Computed values

According to r2SCAN on r2SCAN+rVV10 geometries, reacted SiCl4 (split into Cl3Si (on O) and Cl (on In)) on adsorbate-free In2O3(111) in the bixbyite structure (coverage 0.56 per nm²) (remark: other products may be lower) has a vacuum level with the adsorbate relative to that of the adsorbate-free surface of 0.10 eV.

At the r2SCAN on r2SCAN+rVV10 geometries level, the adsorbed product of the step O-H* + SiH3(NiPr2) → O-SiH3* + HNiPr2 on hydroxylated wurtzite ZnO(0001) (5.6 bridging OH/nm²) (coverage 0.92 per nm²) (remark: the slab has an unscreened polarization field; the product may have lower forms) shows a vacuum level with the adsorbate relative to that of the adsorbate-free surface of 0.62 eV.

According to r2SCAN on r2SCAN+rVV10 geometries, intact adsorbed SiHMe3 on pristine monoclinic HfO2(001) (coverage 0.95 per nm²) (remark: the surface is metastable, as it has a lower form; at best metastable, as a reacted form is lower) has a vacuum level with the adsorbate relative to that of the adsorbate-free surface of -0.85 eV.

According to r2SCAN on r2SCAN+rVV10 geometries, intact adsorbed NH3 on AlN(0001) surface with three F atoms per four surface Al atoms (coverage 1.00 per nm²) (remark: the slab has an unscreened polarization field; a bond of the surface opens) has a vacuum level with the adsorbate relative to that of the adsorbate-free surface of 0.35 eV.

According to r2SCAN on r2SCAN+rVV10 geometries, intact adsorbed GaBr3 on α-cristobalite SiO2(101) slab with single (Q3) silanols at a coverage of 4.9 nm⁻² (coverage 0.61 per nm²) has a vacuum level with the adsorbate relative to that of the adsorbate-free surface of 0.42 eV.

At the r2SCAN on r2SCAN+rVV10 geometries level, intact adsorbed EtSH on chlorinated rutile TiO2(110), with 2.6 terminal Cl and 2.6 bridging Cl per nm² (coverage 0.87 per nm²) shows a vacuum level with the adsorbate relative to that of the adsorbate-free surface of -0.56 eV.

At the r2SCAN on r2SCAN+rVV10 geometries level, intact adsorbed H2O2 on non-crystalline Al2O3 carrying 7.2 fluorine atoms per nm² of surface (coverage 0.90 per nm²) (remark: one small patch, and a learned potential made the glass; the surface is metastable, as it has a lower form; a bond of the surface opens) shows a vacuum level with the adsorbate relative to that of the adsorbate-free surface of -0.31 eV.

According to r2SCAN on r2SCAN+rVV10 geometries, intact adsorbed Ta(NtBu)(NEt2)3 on bare β-Si3N4(0001) (coverage 0.67 per nm²) (remark: the surface is metastable, as it has a lower form) has a vacuum level with the adsorbate relative to that of the adsorbate-free surface of -1.79 eV.